Simulation summary

DFT-HSE06 predicts that Ag2Mn3V3O12 (C2/c) has a max. abs. magnetic moment per Mn atom (within atomic spheres) of 4.24 Bohr magnetons and a max. abs. magnetic moment per V atom (within atomic spheres) of 0.16 Bohr magnetons.